formula & space group & functional & remark & result \\
\hline
AuSn & Fddd & r²SCAN & elastically unstable & elastic constant (C44) -0.1 GPa; elastic constant (C55) -0.7 GPa; elastic constant (C66) 34.2 GPa \\
CuC$_{10}$N$_{2}$H$_{8}$Br$_{4}$ & P$\bar{1}$ & r2SCAN+rVV10 & - & mean Bader charge (N) -1.32 e; mean Bader charge (H) 0.10 e; mean Bader charge (Cu) 0.94 e; mean Bader charge (C) 0.21 e; mean Bader charge (Br) -0.30 e \\